Calculated properties

[DD-RSH-CAM] ZrO2 in Pca21, Ce on Zr's site (remark: this charge state isn't settled): d_min(Ce–O), q = +2 = 2.10 Å, off-centre displacement of the Ce atom at charge +2 = 0.19 Å